First-principles data

| Compound | Theory | Segregation energy from the bulk [eV] | Shift of the electron barrier [eV] |
|---|---|---|---|
| P for Si in plane 1 (site 1, with 1 Ti, 1 Ge and 2 Si as neighbours) at a contact of amorphous Ti0.50(Si,Ge)0.50 on Si0.5Ge0.5, sample 3 | r2SCAN (VASP, unrelaxed, k points: 2) | -1.06 | -0.170 |
| substitutional Ga on Si site 1 (2 Ge and 2 Si neighbours) in plane 2 of the a-Ti0.50(Si,Ge)0.50/Si0.5Ge0.5 contact (wide sample 7) | r2SCAN (our DFT code, on VASP's structure) | -0.61 | 0.138 |
| arsenic replacing silicon at site 2 (surrounded by 1 Ti and 4 Si) in atomic plane 2 of sample 26 of an amorphous Ti0.50Si0.50 contact on silicon | HSE06 + SOC | -0.55 | -0.106 |
| boron replacing silicon at site 1 (surrounded by 2 Ti and 3 Si) in atomic plane 1 of sample 13 of an amorphous Ti0.50Si0.50 contact on silicon | HSE06 + SOC | -0.36 | 0.056 |